DFT results

[r2SCAN+rVV10] bare GaAs(110), etch step CH3F(g) → CH3 (on 1 As) + F (on 1 Ga) (CH3F breaking its C-F bond), 1.35 nm² cell (remark: not checked against measurements): reaction barrier measured from the adsorbed initial state = 0.65 eV, energy of the transition state with respect to the infinitely separated reactants = 0.20 eV, activation energy of the reverse reaction = 1.73 eV, E_a,overall (largest value of later-state energy minus earlier-state energy) = 0.65 eV
[RPBE] single Co atom adsorbed on a pseudomorphic Pd bilayer on Ru(0001) (remark: the same calculation in r2SCAN+rVV10 missed its lab check on metal adatoms; the added element's arrangement is assumed): adatom adsorption energy E_ads (gas-phase atom as zero, negative if bound) = -2.848 eV